First-principles data

hexagonal La₂O₃ (space group P3̄m1, trigonal), La vacancy, charge 0, spin 1/2, about C1 symmetry, nucleus: La with 7 O at 2.27 to 2.86 Å, 3.35 Å from the atom with the most spin
functional: hybrid DFT (HSE06)
remark: a lower, rearranged state exists; the state is in doubt; the isotropic part lacks core polarization
principal ¹³⁹La hyperfine value (smallest in size): -0.09 MHz
principal ¹³⁹La hyperfine value (middle in size): 0.27 MHz
principal ¹³⁹La hyperfine value (largest in size): 29.8 MHz